First-principles data

Si(110) with adsorbed H covering the rest of the surface, band of the Si-H stretch of SiH bonded to two Cl and Ge (one mode per cell) at the reacting site after the step SiHCl3(g) → SiHCl2* + Cl* (at two bonded surface atoms (bare Ge and bare Ge)), 1.3 nm² cell by r2SCAN+rVV10 (remark: the product may have lower forms) -> average length of the stretching bonds 1.473 Å, longitudinal interatomic force constant (Cartesian IFC) of the bond 17.7 eV/Å²
low-cristobalite SiO2(101) (single-silanol coverage: 4.9 nm⁻²), band of the Si-O stretch of O bonded to Hf and Si (mixed with the Hf-O stretch of O bonded to Hf and Si; one mode per cell) at the reacting site before the step O-HfBr3* + H2S → O-HfBr2(SH)* + HBr (earlier: HfBr4 binds at O-H and loses Br as HBr), 1.6 nm² cell by HSE06-D3(BJ) -> average length of the stretching bonds 1.618 Å
amorphous InGaZnO4 with a surface OH density of 6.9 nm⁻², band of the O-H stretch of hydrogen-bonded OH bonded to two Zn (one mode per cell) at the reacting site after the step O-H* + WF6 → O-WF5* + HF, 1.2 nm² cell by DFT (PBEsol) (remark: one small patch, and a learned potential made the glass; the product may have lower forms) -> average length of the stretching bonds 0.982 Å
hydroxylated monoclinic HfO2(001), with 7.6 bridging OH per nm², band of the symmetric Mo-O stretch of O bonded to two Hf and Mo (one mode per cell) at the reacting site after the step O-H* + O-MoO2Cl* → (O)2MoO2* + HCl (earlier: MoO2Cl2 binds at O-H and loses Cl as HCl), 1.1 nm² cell by r2SCAN+rVV10 (remark: the product may have lower forms) -> average length of the stretching bonds 1.955 Å, longitudinal interatomic force constant (Cartesian IFC) of the bond 12.2 eV/Å², contribution of the assigned motion to the band 53 %
NH2/NH-terminated β-Si3N4(0001) (6.0 NH2 nm⁻², 6.0 NH nm⁻²), band of the free N-H stretch of hydrogen-bonded NH2 bonded to Hf and Si (the higher in wavenumber of 2 such; one mode per cell) at the reacting site after the step N-HfCl(NH2)2* + NH3 → N-Hf(NH2)3* + HCl (earlier: HfCl4 binds at N-H and loses Cl as HCl, then NH3 replaces the grafted group's Cl with NH2, releasing HCl (twice)), 1.5 nm² cell by r2SCAN+rVV10 (remark: the product may have lower forms) -> average length of the stretching bonds 1.011 Å, longitudinal interatomic force constant (Cartesian IFC) of the bond 41.7 eV/Å²